* BaTiO2S (space group Pm): PBE calculated band gap 1.78 eV
* NaHP2O6 (space group R32): PBE+D3(BJ) calculated band gap 1.77 eV
* GaP (gallium phosphide) (space group R-3m), +1.2% biaxial strain in the (0001) plane: PBEsol calculated band gap 0.81 eV [experimental value: GaP (phase not stated): band gap = 2.26 eV (indirect, p-type)]
* HfSnSe4 (space group P2/m), at 4 GPa: r²SCAN+rVV10 calculated band gap 0.00 eV
* La2MnFeSi2 (space group P-4m2): PBEsol calculated band gap 0.00 eV
* 10H-zinc sulfide (space group P6_3mc), started as P63mc (form 1): HSE06@PBE calculated band gap 3.34 eV [experimental value: ZnS (zinc blende, F-43m): band gap = 3.7 eV]
* Mg2SSe (space group P3m1): TPSS calculated band gap 2.91 eV
* Ga2Al3Sb5 (space group Imm2), -2.25% biaxial strain in the (100) plane: HSE06@PBE calculated band gap 1.15 eV
* Y6ScGaN8 (space group P2/m): LAK calculated band gap 0.93 eV
* In2SeS (space group R3m), at 6 GPa: PBE+D3(BJ) calculated band gap 0.79 eV
* Ca6SnGeO2 (space group P4/mmm), -1.2% biaxial strain in the (001) plane: PBEsol calculated band gap 0.00 eV
* B1 strontium selenide, -1.2% uniaxial strain along [001]: revPBE calculated band gap 2.19 eV [experimental value: unstrained SrSe (NaCl type, Fm-3m): band gap = 3.81 eV (single crystal, 2 K, indirect, X conduction band to Gamma valence band)]
* SnO (tin monoxide), 2D form: HSE06 calculated band gap 2.94 eV
* Al2TaNbO8 (space group C2/m): PBE calculated band gap 1.60 eV
* HfZr3N4 (space group P-3m1), P-3m1 order with 25% unlike pairs: LDA calculated band gap 0.00 eV
* bridgmanite (magnesium metasilicate) (space group Pnma), +0.75% uniaxial strain along [100]: LDA calculated band gap 5.72 eV [experimental value: unstrained MgSiO3 (enstatite, Pbca): band gap = 8.8 eV (300 K, normal-incidence specular reflectance)]
* ScAlN2 (space group P3m1), +1.5% biaxial strain in the (0001) plane: HSE06 calculated band gap 4.30 eV
* NbFe3 (space group Fm-3m), on the lattice of NbW3: PBE calculated band gap 0.00 eV
* NbTaSi2 (space group Pmm2), -3% uniaxial strain along [001]: PBEsol calculated band gap 0.00 eV
* Pb2TiSnO6 (space group Pmm2): B3LYP calculated band gap 3.48 eV
* InAlSb2 (space group Amm2), +4.5% shear strain between [100] and [010]: PBE+D3(BJ) (remark: doubtful: it relaxed to a cell whose proportions differ from the given one's by over 8%) calculated band gap 0.00 eV
* InN (indium nitride), -3.6% biaxial strain in the (11-20) plane, other dimensions held: LAK calculated band gap 0.64 eV [experimental value: unstrained InN (P63mc): band gap = 0.7 eV (approximate)]
* wurtzite AlN (space group P63mc): GW (G0W0@PBE) calculated band gap 5.58 eV [experimental value: band gap = 6.2 eV (adamantine, 300 K)]
* defect chalcopyrite mercury gallium selenide (space group I-4), +1% biaxial strain in the (001) plane: PBE0@PBE calculated band gap 2.42 eV [experimental value: unstrained HgGa2Se4 (I-4): band gap = 1.95 eV (300 K, unpolarized, optical absorption)]